First-principles data

* amorphous InGaZnO4 (cooled at 270 K/ps), In atom (with a share of the trapped electrons; neighbours O at 2.11, 2.19, 2.23 and 2.33 Å; nearest metal Ga at 2.85 Å; 2.25 Å from the defect) at an O vacancy (charge 0; the missing O was bonded to 2 In, 1 Ga and 1 Zn; nearest metals Ga at 1.5 Å, Zn at 2.2 Å, In at 2.3 Å, In at 2.8 Å and Ga at 3.3 Å): r²SCAN (remark: not checked against measurements; a learned potential made the glass; with the core hole its sign may differ) ΔE_B(In 1s, initial state) with respect to the pristine-film In average 0.35 eV, defect-induced initial-state shift in the In 1s binding energy of the same atom 0.07 eV